First-principles data

According to r2SCAN on HSE06 geometries, the (Mn<sub>i</sub>–Ga<sub>Si</sub>) defect complex in silicon-I (charge +1, spin 5/2, about C3v symmetry, nucleus: Si with 4 Si at 2.35 to 2.36 Å, 4.48 Å from the atom with the most spin, mean of 6 alike) (remark: the isotropic part lacks core polarization) has a ²⁹Si isotropic hyperfine coupling constant of -1.56 MHz and an anisotropic ²⁹Si hyperfine constant b (A∥ = a + 2b) of -0.24 MHz.

At the DD-PBE0 on HSE06 geometries level, vanadium (V, which isn't a vacancy) on Si's site next to interstitial C in 4H-SiC (space group P63mc) (4H polytype, charge +2, spin 1/2, on the quasi-cubic site of Si, about Cs symmetry, nucleus: Si with 4 C at 1.86 to 1.92 Å, 3.55 Å from the atom with the most spin, mean of 2 alike) (remark: the isotropic part lacks core polarization) shows a ²⁹Si isotropic hyperfine coupling constant of -57.5 MHz and an anisotropic ²⁹Si hyperfine constant b (A∥ = a + 2b) of -6.11 MHz.

At the PBEsol on HSE06 geometries level, Si on As's site next to a vacancy of Ga in zinc-blende GaAs (space group F-43m) (charge -1, spin 1/2, about Cs symmetry, nucleus: Si with 3 Ga at 2.40 Å, part of the defect, 4.15 Å from the atom with the most spin) (remark: this charge is never the stable one; not a gapped ground state in this method; the isotropic part lacks core polarization) shows a ²⁹Si isotropic hyperfine coupling constant of -2.15 MHz and an anisotropic ²⁹Si hyperfine constant b (A∥ = a + 2b) of 1.22 MHz.

At the DD-PBE0 on HSE06 geometries level, the (Ge<sub>Si</sub>–B<sub>Si</sub>) defect complex in β-silicon nitride (space group P6<sub>3</sub>/m, hexagonal) (charge 0, spin 1/2, about Cs symmetry, nucleus: Si with 4 N at 1.70 to 1.81 Å, 1.81 Å from the atom with the most spin) (remark: the isotropic part lacks core polarization) shows a ²⁹Si isotropic hyperfine coupling constant of 25.5 MHz and an anisotropic ²⁹Si hyperfine constant b (A∥ = a + 2b) of 0.31 MHz.